Compound & Space group & Theory & Remark & Energy of mixing from La2PbSnO6 and Bi2PbSnO6 in the R3 structure [meV/atom] \\
\hline
SnPbBiLaO$_6$ & R3 & PBEsol & doubtful: the cell and its end members may not have kept one structure & 4.781 \\